Simulation summary

Task: estimate the DFT (r2SCAN) result for TbAl [Pbcm].
Answer: calculated density 6.59 g/cm^3, ΔE vs. competing phases -17 meV per atom and D(EF) 0.52 per eV per atom
When it is measured, the density is 6.621 g/cm³ (X-ray density).

Q: What does r2SCAN+rVV10 give for BaAc2Pd2Pt [Cmcm]?
A: The calculated density is 9.76 g/cm^3, the ΔE vs. competing phases is 0 meV per atom, the E_coh is 5.02 eV per atom and the D(EF) is 0.53 per eV per atom.

Q: What does HSE06+D3 give for YBiO2S [P3m1]?
A: The computed band gap Eg is 3.32 eV.

Q: What does DFT (PBE) give for the H–Si(NH)–Si–CH3 dimer under a strain of +0.5%?
A: The ΔE(strain + steric) is 1.24 eV per dimer and the ionisation potential is 3.96 eV.

Task: estimate the r2SCAN+rVV10 result for TiSiSe [I4/mmm].
Answer: cell volume per atom 17.4 A^3/atom

Q: What does r2SCAN+rVV10 give for BiHg2O(BO3) [Cm]?
A: The calculated density is 8.93 g/cm^3, the ΔE vs. competing phases is 81 meV per atom and the E_coh is 4.03 eV per atom.

Task: estimate the NEVPT2 result for CaScO(BO3) [Pnma].
Answer: vertical excitation energy to the ⁴T2 state of Cr(III) 1.98 eV and E(⁴T_1(F)) of Cr³⁺ 3.00 eV

Q: What does DFT (r2SCAN) give for LaMgGa [P-62m]?
A: The computed band gap Eg is 0.00 eV.

Task: estimate the rev-vdW-DF2 result for ThTe3 [P2_1/m].
Answer: magnetic moment 0.00 μB/atom

Q: What does DFT (PBE) give for the (110) surface of L12 Zr3Al?
A: The specific surface energy is 1.85 J m-2.

Task: estimate the DFT (r2SCAN) result for the (110) surface of CsCl-type IrGa [Pm-3m].
Answer: specific surface energy 1.16 J m-2

Q: What does hybrid DFT (HSE06) give for BeTe [P42/mnm]?
A: The computed band gap Eg is 2.63 eV.
Measurements on BeTe (F-43m) find a band gap of 2.8 eV.

Q: What does DFT (r2SCAN) give for the (010) surface of double perovskite Nd2MgTiO6?
A: The specific surface energy is 1.37 J m-2.

Task: estimate the DFT (r2SCAN) result for Pt2ZrAl [Fm-3m].
Answer: calculated density 12.56 g/cm^3, ΔE vs. competing phases 187 meV per atom, E_coh 6.21 eV per atom and D(EF) 0.53 per eV per atom

Q: What does r2SCAN+rVV10 give for Pb2MgTeO6 [Fm-3m]?
A: The calculated density is 8.74 g/cm^3, the ΔE vs. competing phases is -11 meV per atom and the E_coh is 4.45 eV per atom.

Q: What does the learned potential PET-OMATPES, at its own relaxed structure and not DFT's give for V8H9 [Fm-3m]?
A: The mean atomic volume of the MLFF-optimized structure is 7.78 A^3/atom, the formation energy from a machine learning potential at its own optimized geometries is -0.148 eV per atom and the MLIP energy above competing phases (MLIP-relaxed structures) is 72 meV per atom.

Task: estimate the r2SCAN result for GaAs–40% AlAs solid solution with 10^19 cm⁻³ Be doping, grown at 650 °C (anion share 0.3) (remark: in holes, at the solubility limit).
Answer: log₁₀(doping limit/cm⁻³) 19.35

Q: What does DFT (PBEsol) give for RaPdP [P2_1/c]?
A: The cell volume per atom is 25.6 A^3/atom.

Q: What does DFT (PBE) give for the (111) surface of Li2Ba2Ge3 [Cmcm]?
A: The specific surface energy is 0.60 J m-2.

Q: What does LDA give for GaInAs2 strained by +0.25% and capped with AlInP2, cation layer first (remark: positive if it keeps its carrier in the second material)?
A: The ΔEv is 0.395 eV and the CBO is 1.14 eV.

Task: estimate the DFT (r2SCAN) result for the (001) surface of BaPdP [P2_1/c].
Answer: specific surface energy 0.73 J m-2

Q: What does B3LYP-D3(BJ) saddle energies with OrbMol vibrations in Eyring rates give for HF/trifluoroacetic acid at 120 °C and 10000 Pa (remark: the pressure is the additive's, beside 1,000 Pa of HF)?
A: The additive-assisted fraction of the nitride etch rate is 1 and the log₁₀ S (selectivity for nitride) is 8.67.

Q: What does DFT (PBEsol) give for CsCl-type LiMg?
A: The heat of formation is -0.06 eV per atom.

Q: What does DFT (r2SCAN) give for LiVO2(OH)2 [Fdd2]?
A: The calculated density is 2.76 g/cm^3, the ΔE vs. competing phases is 70 meV per atom and the E_coh is 4.69 eV per atom.